First-principles data

Within r2SCAN, MgB2S4 (I-4, tetragonal) is found to have a net magnetic moment μ of 0.00 Bohr magnetons per atom.
Within HSE06, AgTi2P3O12 (R-3c, rhombohedral) is found to have a calculated lowest direct bandgap of 3.73 eV.
Within HSE06, ZrICl (C2/m, monoclinic) is found to have a calculated lowest direct bandgap of 1.06 eV.
Tl2ThSnTe4 (P2/c) was studied in HSE06, where its calculated energy gap equals 1.41 eV.
Sn2LiRbO3 (R-3c, rhombohedral) was studied in evGW0, where its calculated energy gap equals 3.25 eV.
SnIn3Tl2Ba5 (P-6m2, hexagonal) was studied in PBEsol, where its logarithmic average phonon frequency ω_log equals 6.9 meV, its London penetration depth λL in the clean limit equals 122 nm, its ξ0 (clean limit) equals 837 nm and its electron–phonon coupling constant times mean square phonon energy equals 34 meV².
Within r2SCAN, HfHgCl4 (C2/c, monoclinic) is found to have an electron DOS mass of 5.49 m0, a r2SCAN conduction-band effective mass in the lightest direction of 2.30 m0, an effective electron mass mn* in the direction of largest mass of 7.10 m0, an energy separation to the next conduction band at the CBM of 0.00 eV, a density of states effective mass of holes mdh of 4.33 m0 and a smallest principal effective mass of holes of 0.48 m0.
Hg2Br (C2/m, monoclinic) was studied in r2SCAN+D4, where its enthalpy of formation equals -0.29 eV atom⁻¹.